Calculated properties

Q: What does r2SCAN+U give for the lanthanum copper niobium oxide La8Cu7NbO24 (space group Pm-3m, No. 221)?
A: The formation energy from the elements is -2.44 eV atom⁻¹.